Calculated properties

At the r²SCAN level, MgPRu (Pnma, No. 62) shows a PDOS(E$_F$) of ruthenium 4d orbitals per eV per atom of Ru of 0.73 and a PDOS(E$_F$) of phosphorus 3p orbitals per eV per atom of P of 0.27.
According to r²SCAN, Mn3Fe (Immm) has a ρλ product along the least favorable axis of 20.4 ×10⁻¹⁶ Ω m².
At the r²SCAN level, potassium lanthanum tetraphosphate (P2$_1$, No. 4) shows a V/N of 14.2 Å^3/atom.
At the r²SCAN level, Cu$_2$Sc$_2$Sn (Cmmm, No. 65) shows a distance between nearest copper atoms of 2.44 Å, a shortest Cu–Sn bond length of 2.66 Å and a shortest Sc–Cu bond length of 2.73 Å.
At the r²SCAN level, CaGaF5 (C2/c) shows an absolute value of the nuclear quadrupole coupling constant of gallium of 29.1 MHz and a highest nuclear quadrupole resonance frequency of gallium of 16.3 MHz.
At the r²SCAN+U level, O$_{12}$Sr$_4$Ti$_3$V (I4/mmm, No. 139) shows an electric field gradient V$_{zz}$ at Sr of -0.78 ×10²¹ V/m², an asymmetry parameter η of the Sr EFG tensor of 0.18, an absolute value of the nuclear quadrupole coupling constant of strontium of 5.76 MHz, a highest nuclear quadrupole resonance frequency of strontium of 0.957 MHz, an electric field gradient V$_{zz}$ at V of 9.53 ×10²¹ V/m² and an asymmetry parameter η of the V EFG tensor of 0.26.
According to r²SCAN, AgO$_{14}$P$_4$Ru$_2$ (P$\bar{1}$, No. 2) has an average Bader volume of Ag of 21.4 Å3, an average Bader volume of Ru of 11.1 Å3, an average Bader volume of P of 2.8 Å3 and an average Bader volume of O of 14.5 Å3.
According to r²SCAN, Y2CuGa (Fm-3m) has a ħω_p (intraband, unscreened) of 3.10 eV, a lowest plasmon frequency of 13.09 eV, a solar absorptance α$_s$ (opaque) of 48 %, a luminous transmittance of a 10 nm thick film of 29 % and an average imaginary part of the interband relative permittivity (800–2500 nm) of 30.
At the HSE06 level, ClCoO$_2$Ra (Cmcm, No. 63) shows a calculated bandgap energy of 3.71 eV.
According to r²SCAN, Ga$_5$In$_4$Zn (C2, No. 5) has an elastic modulus c$_{46}$ of 3.0 GPa.
According to r²SCAN+rVV10, CuP$_2$Se$_6$ (C2/c, No. 15) has an average Bader volume of Cu of 14.6 Å3, an average Bader volume of P of 15.2 Å3 and an average Bader volume of Se of 28.5 Å3.
According to r²SCAN, Ti3Nb2Ga2 (R-3m) has an electric field gradient V$_{zz}$ at Nb of -3.17 ×10²¹ V/m², an asymmetry parameter η of the Nb EFG tensor of 0.00, an absolute value of the nuclear quadrupole coupling constant of niobium of 24.6 MHz, a highest nuclear quadrupole resonance frequency of niobium of 4.09 MHz, an electric field gradient V$_{zz}$ at Ga of 2.14 ×10²¹ V/m² and an asymmetry parameter η of the Ga EFG tensor of 0.00.
At the r²SCAN level, BaLaTcN4 (P21/m) shows an electron effective mass m$_e$* along the b direction of 0.95 m₀, an effective electron mass at 5° to the c direction of 1.0 m₀ and a m$_n$* at 5° to the bc-plane normal of 6.4 m₀.
According to r²SCAN, BPd$_3$Zn (Cc, No. 9) has an absolute value of the nuclear quadrupole coupling constant of boron of 0.620 MHz and a highest nuclear quadrupole resonance frequency of boron of 0.315 MHz.
According to r²SCAN, LaMgPd$_4$Sn$_2$ (R$\bar{3}$m, No. 166) has an elastic modulus c$_{11}$ of 169 GPa, an elastic modulus c$_{12}$ of 97.2 GPa, an elastic modulus c$_{13}$ of 72.5 GPa, an elastic modulus c$_{33}$ of 118 GPa, an elastic modulus c$_{44}$ of 33.1 GPa and an elastic modulus c$_{14}$ of -5.6 GPa.
At the r²SCAN level, PdSrZn$_2$ (Cmcm, No. 63) shows an absorptive part of the interband relative permittivity at 3 eV of 6.7 and an absorptive part of the interband relative permittivity at 5 eV of 2.8.